Calculated properties

At the r²SCAN level, orthorhombic Pt10InPb (space group Pmmm) shows a compression modulus of 221 GPa.
At the PET-MAD-S 1.6+D3(BJ) (machine-learned potential) level, orthorhombic Rb2MgIBr3 (space group Immm) shows a compression modulus of 18 GPa.
According to r²SCAN, orthorhombic CrPt (space group Pmma) (constrained to the VPt lattice) has a compression modulus of 212 GPa.
At the r²SCAN level, CrMn2Ni (space group Fm-3m) (remark: doubtful: the cell is unstable against strain in DFT) shows a compression modulus of 136 GPa.
At the MACE-MPA-0 (machine-learned potential) level, SrCaTiO4 (space group Cmcm) (on the lattice of SrCaGeO4) shows a compression modulus of 165 GPa.
At the MACE-MPA-0 (machine-learned potential) level, trigonal TiTa3Si2C6 (space group P3m1) shows a compression modulus of 162 GPa.
According to PET-OMat-S (machine-learned potential), orthorhombic TaNbCr2Co2 (space group Imm2) has a compression modulus of 210 GPa.
At the PET-OMat-S (machine-learned potential) level, tetragonal AlNbCN (space group P4/mmm) shows a compression modulus of 244 GPa.
According to EAM (force field), hexagonal TaNi7 (space group P-6m2) has a compression modulus of 183 GPa.
According to MACE-MPA-0 (machine-learned potential), orthorhombic WV2CrN4 (space group Cmmm) has a compression modulus of 277 GPa.
According to PET-MAD-S 1.6 (machine-learned potential), rhombohedral Y3Au2Al7 (space group R-3m) has a compression modulus of 86 GPa.
According to r²SCAN, orthorhombic Rh5Pt (space group Cmmm) has a compression modulus of 281 GPa.
According to PET-MAD-S 1.6 (machine-learned potential), Hf2CS MAX phase has a compression modulus of 166 GPa.
According to PBEsol, orthorhombic AlGa2N2P (space group Imm2) has a compression modulus of 140 GPa.
At the MACE-MPA-0 (machine-learned potential) level, trigonal CsTlHg2Sb2 (space group P-3m1) shows a compression modulus of 20 GPa.
According to Stillinger-Weber (force field), Hg6Zn4Se2TeS7 (space group Pm) has a compression modulus of 72 GPa.